DFT results

Compound, Space group, Case, Functional, Remark, "Algebraically smallest eigenvalue of Pij, the elastic dipole tensor, in the -1 charge state with EF at the valence-band edge (positive if the crystal expands) [eV]", "Middle of the three eigenvalues of the elastic dipole P, charge state q = -1, Fermi level pinned at the VBM, P > 0 for expansion [eV]", "Maximum principal elastic dipole, charge -1, EF − E_VBM = 0 (positive for expansion) [eV]"
alpha-Al2O3, R-3c, "La on Al's site next to La on Al's site, in its lowest form at each charge", HSE06, the supercell may bias an open shell's anisotropy; not checked against measurements, 38.0, 73.2, 77.7